First-principles data

| Compound | Symmetry | Case | Theory | Bader charge on Ru [e] | Nearest Ru–Cu separation [Å] |
|---|---|---|---|---|---|
| Cu (copper) | Fm-3m | (100) cleavage with Ru replacing Cu atoms at the fracture plane, ruthenium sheet concentration 3.92/nm², equivalent to 1 in every 4 primitive planar cells, neutral supercell, to be split at an interlayer distance of 1.79 Å, Ru in the still intact crystal | r²SCAN | -0.26 | 2.527 |